1. Bi$_{12}$NiGa$_{11}$O$_{48}$ (space group Cmmm, orthorhombic): DFT-HSE06 mass density 8.14 g/cm^3
2. La$_{2}$MnN$_{3}$ (space group Immm, orthorhombic), (110) facet: r²SCAN+rVV10 surface energy γ 1.2 J/m^2